Calculated properties

compound  space group  system  theory  remark  maximum zone-center phonon frequency (no LO-TO splitting) [1/cm]
Al2PAsO8  Cmmm  +2.4% shear deformation between [001] and [100]  DFT-PBEsol  without LO-TO splitting  865
AlAsSiSe  P3m1  -  optB88-vdW  without LO-TO splitting  489
Hf2SnN MAX phase  -  -  SevenNet-0 (machine-learned potential)  without LO-TO splitting  406
PbPdPt2O6  Cmmm  -  MACE-MPA-0 (machine-learned potential)  without LO-TO splitting  566
Pb3Zn2Te5  I-4m2  -  PET-MAD-S 1.6 (machine-learned potential)  without LO-TO splitting  180
ordered Hf0.5Ti1.5NbN3  P312  -  MACE-MPA-0 (machine-learned potential)  without LO-TO splitting  549
In2TeS4  C2/m  -  HSE06+D3  without LO-TO splitting  360
delta-AuSn  P63/mmc  -  DFT-r2SCAN  without LO-TO splitting  156